Calculated properties

CuMnSb in I-4m2 by rSCAN -> total magnetic moment per atom 0.00 μ_B/atom